First-principles data

* SiO2 in P6222, -1.5% biaxial strain in the (11-20) plane: PET-OMAD-S (machine-learned potential) energy difference ΔE with respect to the unstrained lattice 3.819 meV/atom, direction-averaged in-plane stress σ$_{ip}$ (positive for tension) -2.914 GPa
* Ga$_3$AlO$_6$ in R3, +2% biaxial strain parallel to (0001): GFN1-xTB (tight binding) energy difference ΔE with respect to the unstrained lattice 7.492 meV/atom, direction-averaged in-plane stress σ$_{ip}$ (positive for tension) 5.659 GPa